DFT results

formula & symmetry & system & method & remark & result \\
\hline
Al/Al(111), single adatom at an A-type step with alternating Al and Si edge atoms & - & - & transition-state theory on PBEsol with r2SCAN+rVV10's prefactor & the same calculation in r2SCAN+rVV10 missed its lab check on barriers; the adatom is metastable, as it's lower once it enters or rearranges the surface; the added element's arrangement is assumed & per-path rate constant for hopping along the foot of the step at 25 °C 320000 s⁻¹; per-path rate constant for hopping along the foot of the step at 100 °C 9.6e+06 s⁻¹; per-path rate constant for hopping along the foot of the step at 250 °C 4.6e+08 s⁻¹; per-path rate constant for hopping along the foot of the step at 400 °C 4e+09 s⁻¹ \\
amorphous SiO2 & - & one Ne atom, at one cell's lowest site, centred 2.95 Å from the nearest atom of the undisturbed glass, closest contact Ne to O 2.97 Å & r2SCAN on r2SCAN+rVV10 geometries & not checked against measurements; a learned potential made the glass & E(host + dissolved gas) − E(host) − E(free gas) -0.06 eV \\
Cl$_{10}$Sc$_7$ & C2/m & - & RPBE//rev-vdW-DF2 & not checked against measurements; has imaginary modes; open d shells are described poorly without a U & Δ$_f$G at T = 200 °C, harmonic, referenced to Sc(s) + Cl$_2$(g) at p(Cl$_2$) = 1 bar -1.393 eV/atom; Δ$_f$G at T = 300 °C, harmonic, referenced to Sc(s) + Cl$_2$(g) at p(Cl$_2$) = 1 bar -1.346 eV/atom; Δ$_f$G at T = 400 °C, harmonic, referenced to Sc(s) + Cl$_2$(g) at p(Cl$_2$) = 1 bar -1.300 eV/atom \\
InGaZnO4 & P2/m & Ag on Ga's site, with its cations ordered, net spin 0 μB at charge 0 and 1 μB at charge -1 & DD-r2SCAN & such values missed their lab check & Franck–Condon shift d$_{FC}$ in charge state 0, from the geometry of charge state -1 0.93 eV; dimensionless Huang–Rhys coupling constant S for the defect relaxing in charge state 0 from its charge -1 geometry 19; effective vibrational energy ħΩ of the charge 0 state along the 0/-1 configuration coordinate 44 meV; Franck–Condon shift d$_{FC}$ in charge state -1, from the geometry of charge state 0 1.03 eV; dimensionless Huang–Rhys coupling constant S for the defect relaxing in charge state -1 from its charge 0 geometry 22; effective vibrational energy ħΩ of the charge -1 state along the 0/-1 configuration coordinate 41 meV \\